r2SCAN predicts that LaYO₂(O₂) (Cm, monoclinic) (T = 600 K) has a lattice thermal conductivity along the a axis of 4.4 W/(m·K), a lattice thermal conductivity along the b axis of 4.4 W/(m·K) and a c-axis phonon thermal conductivity kph of 3.4 W/(m·K).

r2SCAN gives MgAlO(PO₄) (P2₁/c, monoclinic) (T = 600 K) a κL ∥ a (within one 100 nm grain) of 3.3 W/(m·K), a b-axis κph within one 100 nm crystallite of 3.2 W/(m·K) and a κL along c in a single 100 nm grain of 3.1 W/(m·K).